First-principles data

PBEsol+D3(BJ) gives CuInSiTe<sub>4</sub> (I-4) an elastic tensor component C<sub>33</sub> of 49.12 GPa, an elastic tensor component C<sub>44</sub> of 29.43 GPa, a Poisson's ratio (Voigt–Reuss–Hill average) of 0.307, an isotropic aggregate V<sub>P</sub> of 3.283 km s⁻¹, a S-wave velocity of the polycrystalline material of 1.733 km s⁻¹ and a Debye temperature Θ<sub>D</sub> from the average sound velocity of 187.1 K.

DFT (r2SCAN) gives MgHg<sub>2</sub>Zn<sub>2</sub>Se<sub>5</sub> (R3m) (on the lattice of CdHg2Zn2Se5) an elastic tensor component C<sub>33</sub> of 94.03 GPa, an elastic tensor component C<sub>44</sub> of 15.98 GPa, a Poisson's ratio (Voigt–Reuss–Hill average) of 0.333, an isotropic aggregate V<sub>P</sub> of 3.545 km s⁻¹, a S-wave velocity of the polycrystalline material of 1.776 km s⁻¹ and a Debye temperature Θ<sub>D</sub> from the average sound velocity of 198.7 K.

DFT (PBEsol) predicts that Rb5CuO2Te (P4/mmm) has an elastic tensor component C<sub>33</sub> of 45.10 GPa, an elastic tensor component C<sub>44</sub> of 6.08 GPa, a Poisson's ratio (Voigt–Reuss–Hill average) of 0.314, an isotropic aggregate V<sub>P</sub> of 3.042 km s⁻¹, a S-wave velocity of the polycrystalline material of 1.583 km s⁻¹ and a Debye temperature Θ<sub>D</sub> from the average sound velocity of 166.0 K.

DFT (r2SCAN) gives Cd5ZnS5Te (P3m1) an elastic tensor component C<sub>33</sub> of 100.4 GPa, an elastic tensor component C<sub>44</sub> of 13.86 GPa, a Poisson's ratio (Voigt–Reuss–Hill average) of 0.366, an isotropic aggregate V<sub>P</sub> of 4.043 km s⁻¹, a S-wave velocity of the polycrystalline material of 1.857 km s⁻¹ and a Debye temperature Θ<sub>D</sub> from the average sound velocity of 211.0 K.

DFT (PBEsol) predicts that Li<sub>2</sub>BaSiSe<sub>4</sub> (I-42m) has an elastic tensor component C<sub>33</sub> of 48.99 GPa, an elastic tensor component C<sub>44</sub> of 18.38 GPa, a Poisson's ratio (Voigt–Reuss–Hill average) of 0.281, an isotropic aggregate V<sub>P</sub> of 3.896 km s⁻¹, a S-wave velocity of the polycrystalline material of 2.149 km s⁻¹ and a Debye temperature Θ<sub>D</sub> from the average sound velocity of 245.2 K.

DFT (PBEsol) gives Ti<sub>3</sub>HfCN<sub>3</sub> (P4/mmm) an elastic tensor component C<sub>33</sub> of 551.5 GPa, an elastic tensor component C<sub>44</sub> of 171.6 GPa, a Poisson's ratio (Voigt–Reuss–Hill average) of 0.218, an isotropic aggregate V<sub>P</sub> of 8.371 km s⁻¹, a S-wave velocity of the polycrystalline material of 5.026 km s⁻¹ and a Debye temperature Θ<sub>D</sub> from the average sound velocity of 766.4 K.

DFT (r2SCAN) gives Mg<sub>4</sub>IrAuIn<sub>2</sub> (P-6m2) an elastic tensor component C<sub>33</sub> of 120.9 GPa, an elastic tensor component C<sub>44</sub> of 30.83 GPa, a Poisson's ratio (Voigt–Reuss–Hill average) of 0.326, an isotropic aggregate V<sub>P</sub> of 4.107 km s⁻¹, a S-wave velocity of the polycrystalline material of 2.089 km s⁻¹ and a Debye temperature Θ<sub>D</sub> from the average sound velocity of 256.7 K.

DFT (PBEsol) gives Hf<sub>4</sub>AuCu<sub>2</sub>Ga (R-3m) an elastic tensor component C<sub>33</sub> of 215.6 GPa, an elastic tensor component C<sub>44</sub> of 24.49 GPa, a Poisson's ratio (Voigt–Reuss–Hill average) of 0.408, an isotropic aggregate V<sub>P</sub> of 3.709 km s⁻¹, a S-wave velocity of the polycrystalline material of 1.464 km s⁻¹ and a Debye temperature Θ<sub>D</sub> from the average sound velocity of 190.5 K.

hybrid DFT (HSE06) gives YZn<sub>2</sub>Al (P6<sub>3</sub>/mmc) an elastic tensor component C<sub>33</sub> of 100.1 GPa, an elastic tensor component C<sub>44</sub> of 59.78 GPa, a Poisson's ratio (Voigt–Reuss–Hill average) of 0.238, an isotropic aggregate V<sub>P</sub> of 5.050 km s⁻¹, a S-wave velocity of the polycrystalline material of 2.962 km s⁻¹ and a Debye temperature Θ<sub>D</sub> from the average sound velocity of 365.3 K.

r2SCAN+D3(BJ) predicts that ScAl3S4F4 (P3m1) has an elastic tensor component C<sub>33</sub> of 22.14 GPa, an elastic tensor component C<sub>44</sub> of 10.91 GPa and a Poisson's ratio (Voigt–Reuss–Hill average) of 0.305.

DFT (LDA) gives PtTl<sub>2</sub>F<sub>6</sub> (P-3m1) an elastic tensor component C<sub>33</sub> of 67.87 GPa, an elastic tensor component C<sub>44</sub> of 18.93 GPa, a Poisson's ratio (Voigt–Reuss–Hill average) of 0.365, an isotropic aggregate V<sub>P</sub> of 2.908 km s⁻¹, a S-wave velocity of the polycrystalline material of 1.341 km s⁻¹ and a Debye temperature Θ<sub>D</sub> from the average sound velocity of 185.1 K.

DFT (r2SCAN) gives Si4CGe3 (P3m1) an elastic tensor component C<sub>33</sub> of 253.2 GPa, an elastic tensor component C<sub>44</sub> of 56.23 GPa, a Poisson's ratio (Voigt–Reuss–Hill average) of 0.242, a Vickers hardness (empirical model) of 8.831 GPa, an isotropic aggregate V<sub>P</sub> of 6.685 km s⁻¹ and a S-wave velocity of the polycrystalline material of 3.898 km s⁻¹.